Computed values

When Mg5Rh4Ag in P4/mmm is calculated with r2SCAN, the DOS(EF) is 0.38 per eV per atom. When Y8C3OSe3 in R-3m is calculated with r2SCAN, the DOS(EF) is 0.33 per eV per atom. We ran r2SCAN on CuMn5Se8 in F-43m and found that its DOS(EF) is 0.38 per eV per atom. When HoNi5Si3 in Pnma is calculated with r2SCAN, the DOS(EF) is 0.43 per eV per atom. When Rh2Pt in Pnma is calculated with r2SCAN, the DOS(EF) is 1.51 per eV per atom. When PdCu3Zn4 in I4/mmm is calculated with r2SCAN, the DOS(EF) is 0.24 per eV per atom. When ordered ZrIn0.8Ga0.2 in P4/mmm is calculated with r2SCAN, the DOS(EF) is 0.55 per eV per atom. When Sc3Rh3GeAs2 in P-62m is calculated with r2SCAN, the DOS(EF) is 0.55 per eV per atom. We ran r2SCAN on TbNi12B6 in R-3m and found that its DOS(EF) is 0.47 per eV per atom. When Sc5Pt6Sn in Immm is calculated with r2SCAN, the DOS(EF) is 0.47 per eV per atom. We ran r2SCAN on Y4AuC2S in P-6m2 and found that its DOS(EF) is 0.39 per eV per atom. When Cs3Ag2I7 in I4/mmm is calculated with r2SCAN+rVV10, the DOS(EF) is 0.23 per eV per atom. We ran r2SCAN on CaLa2Cu in P4/mmm and found that its DOS(EF) is 0.89 per eV per atom. When AgBi2SnS5 in Cmc21 is calculated with r2SCAN+rVV10, the DOS(EF) is 0.27 per eV per atom. We ran r2SCAN on ordered In0.2Ga0.8 in Fmmm and found that its DOS(EF) is 0.35 per eV per atom. We ran r2SCAN on Sr2GaSnS5 in Cmc2_1 and found that its DOS(EF) is 0.39 per eV per atom. When V2MoAl in P4/mmm is calculated with r2SCAN, the DOS(EF) is 0.61 per eV per atom. When ordered La3Mg0.5Zn0.5 in I4/mmm is calculated with r2SCAN, the DOS(EF) is 0.75 per eV per atom. When Sr2PdZn5 in Cmcm is calculated with r2SCAN, the DOS(EF) is 0.47 per eV per atom. When Y3Mg2Au4 in Amm2 is calculated with r2SCAN, the DOS(EF) is 0.65 per eV per atom. We ran r2SCAN on HoCuPb in P6_3mc and found that its DOS(EF) is 0.12 per eV per atom. When V5Ge2B in I4/mcm is calculated with r2SCAN, the DOS(EF) is 0.54 per eV per atom. We ran r2SCAN on BaCa3Mg8 in R3m and found that its DOS(EF) is 0.73 per eV per atom. We ran r2SCAN on Y3Mg3Cu2Ga in P-62m and found that its DOS(EF) is 0.68 per eV per atom.